Simulation summary

triclinic FeLiSi3O8 (01-1) surface (space group P-1) / r²SCAN+U / ionization energy: 6.40 eV
orthorhombic TiMg4N4 (110) surface (space group Cmcm) / r2SCAN / ionization energy: 3.55 eV
chalcopyrite InLiTe2 (110) surface (space group I-42d) / r²SCAN+rVV10 / ionization energy: 5.85 eV
orthorhombic ordered BiTe0.5S2.5 (101) surface (space group Pmmn) / r²SCAN+rVV10 / ionization energy: 6.27 eV
sarcopside-type Ni3P2O8 (100) surface / r²SCAN+U+rVV10 / ionization energy: 8.11 eV
monoclinic CuTeSeCl (001) surface (space group P2_1/c) / r²SCAN+rVV10 / ionization energy: 5.42 eV
tetragonal CeGeO4 (100) surface (space group I4_1/amd) / r2SCAN / ionization energy: 7.42 eV
tetragonal ordered Mg0.5Hg0.5Se (110) surface (space group I-42d) / r2SCAN / ionization energy: 6.08 eV
hexagonal SrLiP (10-10) surface (space group P6_3/mmc) / r²SCAN+rVV10 / ionization energy: 3.20 eV
weberite-type NbSm3O7 (101) surface (space group Cmcm) / r2SCAN (remark: 4f levels left out) / ionization energy: 6.23 eV
monoclinic Cd2Cu2Ba2S5 (10-1) surface (space group C2/m) / r2SCAN / ionization energy: 4.47 eV
RbInTe2 (space group I4/mcm), (110) surface / r2SCAN / ionization energy: 3.44 eV
TiGeO3 (space group R-3), (0001) surface / r²SCAN+U+rVV10 / ionization energy: 5.61 eV
massicot (PbO), (100) surface plane / r²SCAN+rVV10 / ionization energy: 5.00 eV
wurtzite MgTe (10-10) surface / r2SCAN / ionization energy: 6.08 eV
BiBO3 (space group P21/c), (100) surface / r²SCAN+rVV10 / ionization energy: 5.96 eV
orthorhombic InScTe3 (010) surface (space group Cmc2_1) / r2SCAN / ionization energy: 5.49 eV
rhombohedral Sr2PbAs2O8 (10-11) surface (space group R-3m) / PBEsol / ionization energy: 5.09 eV
triclinic KSb2Se4 (10-1) surface (space group P-1) / r²SCAN+rVV10 / ionization energy: 4.35 eV
AgZn2InS4 (space group I-42m), (102) surface / LDA / ionization energy: 5.90 eV
C6H5N3 (space group P21/m), (101) surface / r2SCAN / ionization energy: 5.69 eV
rhombohedral SnCa3Te4 (0001) surface (space group R-3m) / r2SCAN / ionization energy: 4.91 eV
C4P2F12 (space group P-1), (001) surface / r²SCAN+rVV10 / ionization energy: 7.29 eV
BaAl2Te2Se2 (space group Cccm), (011) surface / r²SCAN+rVV10 / ionization energy: 5.90 eV
triclinic Mo3Ca2O8 (010) surface (space group P-1) / r²SCAN+U+rVV10 / ionization energy: 4.81 eV
monoclinic VSCl (100) surface (space group C2/m) / r²SCAN+rVV10 / ionization energy: 5.79 eV
orthorhombic Sn3Ti2O10 (010) surface (space group Cmm2) / r2SCAN / ionization energy: 7.80 eV
Zn2TaN3 (space group Cmc21), (100) surface / r²SCAN+rVV10 / ionization energy: 5.80 eV
orthorhombic LaP3O9 (110) surface (space group C222_1) / r²SCAN+rVV10 / ionization energy: 6.72 eV
ZnInPSe (space group R3m), (11-20) surface / r²SCAN+rVV10 / ionization energy: 5.66 eV
orthorhombic NiTeO3 (001) surface (space group Pnma) / r²SCAN+U / ionization energy: 5.94 eV
BaZn2O3 (space group Cmc21), (010) surface / r2SCAN / ionization energy: 4.76 eV